{"compound": "(10-10)-plane 180° domain wall of wz-MgSe", "system": "IDB* boundary on {10-10}, +3% equibiaxial strain ⊥ c", "method": "r2SCAN+rVV10", "remark": "this method missed its lab check", "expansion normal to the domain wall [pm]": 6}
{"compound": "hydroxylated alpha-phase Al2O3 (0001) with 15.3 × 10¹⁴ bridging OH groups per cm²", "system": "surface O atom (bonded to Al, and to B of the adsorbate; 0.3 Å above the adsorbate-free surface's top heavy atom) beside the adsorbed product of the step O-H* + BCl3 → O-BCl2* + HCl, coverage = 0.73/nm2", "method": "r2SCAN ΔSCF on r2SCAN+rVV10 geometries", "remark": "its lab check passed, but had no case like this; the product may have lower forms", "binding energy E_b of the oxygen 1s level with respect to the vacuum level of the surface without adsorbates (calibrated to one measured line) [eV]": 536.18, "O 1s core-level shift with respect to the substrate line [eV]": 1.94, "O 1s BE shift from the substrate line (initial-state part only) [eV]": 1.63, "relaxation contribution to the O 1s chemical shift with respect to the substrate peak [eV]": 0.31}
{"compound": "amorphous HfO2 with 6.7 OH per nm²", "system": "reaction O-H* + HfCl4 → O-HfCl3* + HCl at a full inhibitor layer of acetic acid (bound by AcOH + OH* → C2H3O2* + H2O; 6.7 per nm²), less one molecule per cell,, 1.19 nm² cell", "method": "ωB97M-V//r2SCAN+rVV10", "remark": "not checked against measurements; from a constrained structure, not a true saddle; one patch of a glass that a learned potential made", "E_TS relative to the separated reactants [eV]": -0.45, "activation barrier relative to the adsorbed state [eV]": 1.36, "ΔE_TS, inhibited minus uninhibited surface, each at its best site [eV]": 1.15}
{"compound": "TiSi2", "space_group": "Fddd, no. 70", "system": "oxygen trapped by the silicon vacancy, oxygen with 1 Si and 2 Ti in its coordination shell", "method": "r2SCAN+rVV10 on rescaled r2SCAN geometries", "remark": "not checked against measurements", "binding energy of interstitial oxygen to the vacancy excluding ZPE (positive for attraction) [eV]": 2.03, "E_b(O–vacancy) for interstitial O (positive = bound, incl. r²SCAN ZPE) [eV]": 2.04}
{"compound": "gas-phase reaction Ge(hmds)2 + NH3 → Ge(NH2)(hmds) + SiMe3(NHSiMe3)", "system": "hmds: bis(trimethylsilyl)amido", "method": "transition-state theory on ωB97M-V//PBE0-D3(BJ)", "remark": "not checked against measurements; the barrier from the reactants' complex may be much higher", "lg(k′/s⁻¹) at 200 °C and 100 Pa coreactant partial pressure, pseudo-first-order": -2.2, "lg(k′/s⁻¹) at 300 °C and 100 Pa coreactant partial pressure, pseudo-first-order": -1.5, "lg(k′/s⁻¹) at 400 °C and 100 Pa coreactant partial pressure, pseudo-first-order": -1.0}
{"compound": "amorphous HfOF2 (a-HfOF2)", "system": "reaction Hf* + 4 F* + 2 Al(CH3)3(g) → Hf vacancy + HfF2(CH3)2(g) + 2 AlF(CH3)2(g) at a top Hf atom (originally bonded to 6 F), 1.39 nm² surface cell", "method": "rev-vdW-DF2//r2SCAN+rVV10", "remark": "r2SCAN+rVV10 missed its lab check on which materials etch; one site of one small amorphous model", "overall ΔE per removed atom [eV]": 2.62}
{"compound": "bare W(110)", "system": "MoO2Cl2 adsorbed on a full inhibitor layer of trimethoxy(propyl)silane (bound by Si(nPr)(OMe)3 → SiC5H13O2* + CH2O* + ½ H2; 2.0 per nm²), 1.48 nm² cell, gas at 10 Pa", "method": "transition-state theory on r2SCAN+rVV10", "remark": "not checked against measurements; the adsorbed precursor is ionized, so this holds only at about one per cell; the reference layer relaxed to a lower form; with estimated vibrations", "log10 of the fractional coverage of physisorbed or chemisorbed intact molecules in equilibrium with the gas at 400 °C, not counting reactions": -4.1}
{"compound": "CH2 adsorbed on the Al/Sc termination of Al3Sc(111)", "method": "r2SCAN+rVV10//rev-vdW-DF2", "remark": "the same calculation in rev-vdW-DF2 missed its lab check", "formation energy with CH4(g) and H2(g) as reference states [eV]": 0.40}
{"compound": "gaseous IrI3⁺", "system": "quartet, cation of: iridium triiodide", "method": "ωB97X-D3(BJ)", "remark": "a ground state's spin is unsure", "zero-point energy [eV]": 0.056}
{"compound": "vacuum-separated ZrO2 (111) slab containing 10 cation planes and constructed from the non-centrosymmetric orthorhombic structure (space group Pca2_1)", "system": "polar axis ∥ c, adsorbate-free", "method": "r2SCAN+rVV10", "remark": "not checked against measurements", "mean Bader charge of the cations in cation layer 1 from the face the polarization points toward [e]": 2.64, "mean Bader charge of the cations in cation layer 2 from the face the polarization points toward [e]": 2.68, "mean Bader charge of the cations in cation layer 3 from the face the polarization points toward [e]": 2.68, "mean Bader charge of the cations in cation layer 4 from the face the polarization points toward [e]": 2.68, "mean Bader charge of the cations in cation layer 5 from the face the polarization points toward [e]": 2.68, "mean Bader charge of the cations in cation layer 6 from the face the polarization points toward [e]": 2.68}
{"compound": "am-InGaZnO4", "system": "Zn atom (bonded to 4 O; 2.43 Å from the defect) at interstitial H (charge +1; as a hydroxyl; nearest metals Zn at 2.4 Å, In at 2.7 Å, In at 2.9 Å, Zn at 2.9 Å and In at 2.9 Å)", "method": "LAK on r2SCAN geometries", "remark": "such values missed their lab check; a learned potential made the glass; includes a lasting rearrangement of the glass", "⁶⁷Zn quadrupolar coupling constant C_Q [MHz]": 10.1}
{"compound": "gas-phase ligand exchange between NbBr5 and SiH2Cl2 to form NbBr4Cl and SiH2BrCl", "method": "ωB97M-V//ωB97X-D3(BJ)", "remark": "not checked against measurements", "ΔH_r(T = 298 K) [kJ mol⁻¹]": 3.9, "Gibbs free energy of reaction at 100 °C and 1 bar [kJ mol⁻¹]": -1.2, "Gibbs free energy of reaction at 200 °C and 1 bar [kJ mol⁻¹]": -2.8, "Gibbs free energy of reaction at 300 °C and 1 bar [kJ mol⁻¹]": -4.4, "Gibbs free energy of reaction at 400 °C and 1 bar [kJ mol⁻¹]": -6.0}